[a collision-limit estimate on CCSD(T)//PBE0-D3(BJ)] the gas-phase reaction NbOF3 → NbOF2 + F (remark: not checked against measurements): log10 of an upper bound on the high-pressure rate constant in s⁻¹ (200 °C) = -48.0, log10 of an upper bound on the high-pressure rate constant in s⁻¹ (300 °C) = -36.5, log10 of an upper bound on the high-pressure rate constant in s⁻¹ (400 °C) = -28.5
[r2SCAN with spin–orbit coupling + Boltzmann transport with a constant mean free path] Ru3LuB2 (P6/mmm, No. 191), r2SCAN-relaxed structure (remark: the same calculation in r2SCAN missed its lab check): ordinary weak-field Hall coefficient at 295 K (negative if electron-like) (field along a) = 0.086 ×10⁻¹⁰ m³/C, ordinary weak-field Hall coefficient at 295 K (negative if electron-like) (field along c) = 1.24 ×10⁻¹⁰ m³/C, ordinary weak-field Hall coefficient at 295 K (negative if electron-like) (averaged over directions) = 0.472 ×10⁻¹⁰ m³/C
[RPBE//rev-vdW-DF2] CH3C adlayer on the Ni-terminated δ-Ni2Si(100) surface (lattice parameters b < a < c), lateral cell area: 1.05 nm² (remark: not checked against measurements; the surface itself rearranges; lies above a mixture of thinner and denser layers in rev-vdW-DF2): mean formation energy per adsorbate (5.7 per nm², against CH4(g) and H2(g)) = 3.19 eV
[B3LYP-D4/C-PCM with no outer waters] [Pd(C6H5N3)(H2O)3]²⁺ complex in water, square planar, singlet, ligand bound by 1 ring N, protonated at ring N; ligand, in any protonation state: benzotriazole: highest harmonic wavenumber = 3771 cm-1
[TASK on r2SCAN geometries] 4H-SiC (P63mc) with B on 6.25% of the Si sites (3.0×10²¹ cm⁻³), periodic array of neutral dopants, site beside 4 C (hexagonal), at the undoped r2SCAN lattice, site symmetry 3m, no spin-orbit coupling (remark: not checked against measurements; another form is close in energy, and other methods may prefer it): number of free holes per dopant = 1
[LAK on r2SCAN geometries] amorphous In-Ga-Zn-O (In:Ga:Zn = 1:1:2), Ga atom (bonded to 4 O; 2.71 Å from the defect) at interstitial H (charge -1; as a hydroxyl; nearest metals Zn at 2.4 Å, Ga at 2.6 Å, Ga at 2.7 Å, Zn at 3.0 Å and Ga at 3.0 Å) (remark: such values missed their lab check; a learned potential made the glass; metals trap two of the electrons, and in HSE06 such forms are almost never as stable as charge +1): quadrupole coupling C_Q of ⁷¹Ga = -10.7 MHz
[r2SCAN-D4//PBE0-D3(BJ)] gas-phase reaction Ba(allyl)2 → Ba(allyl) + allyl (remark: not checked against measurements): bond dissociation enthalpy at 298 K = 222.9 kJ/mol
[r2SCAN with semicore states] amorphous indium-zinc oxide (5:1 In:Zn), In atom (bonded to 5 O at 2.02 to 2.29 Å), pristine, quenched model 2 (remark: such values missed their lab check, which had only other elements; a learned potential made the glass): quadrupole coupling C_Q of ¹¹⁵In = -441 MHz